Simulation summary

With hybrid DFT (HSE06), we obtain for tetragonal SrSnO3 (I4/mcm, #140) (uniaxial strain ε = -1.2% along [110]) a computed band-gap energy of 3.62 eV. Measurements on unstrained SrSnO3 (perovskite, Pnma) find an optical gap of 4.06 eV.